Mo$_{3}$WSe$_{2}$Te$_{6}$ (space group P3m1), vanadium-on-molybdenum substitution (site 1 of 3), 1 out of 9
functional: r²SCAN+rVV10
substitution energy: -0.20 eV

MnP-type WP (space group Pnma), (001) surface, 12.5 Å film
functional: PBEsol
remark: doubtful: it includes the strain energy of another functional's geometry
surface energy: 2.57 J/m²

YAl5N6 (space group P3m1)
functional: PBEsol
lattice constant a: 3.199 Å
lattice constant c: 15.60 Å

Li$_{4}$ICl$_{3}$ (space group Pm$\bar{3}$m)
functional: rSCAN
remark: doubtful: it includes the strain energy of another functional's geometry
formation energy: -1.85 eV per atom

ZrB$_{2}$, film, in (11$\bar{2}$0) orientation,, ca. 8 Å thick, outermost zirconium exchanged for scandium
functional: rev-vdW-DF2
work function: 3.96 eV

dyscrasite (Ag$_{3}$Sb) (space group Pmm2), v$_{Ag}$[0] (site 1 of 3), 32-atom supercell, Sb-rich conditions
functional: PBE
formation energy: 0.29 eV

cotunnite-type PbF$_{2}$(001), slab thickness = 15.3 Å
functional: LDA
ionization potential: 6.41 eV

NiMnTe$_{2}$(11$\bar{2}$0) (space group R$\bar{3}$m), slab thickness = 5.7 Å
functional: PBEsol
surface energy: 0.67 J/m²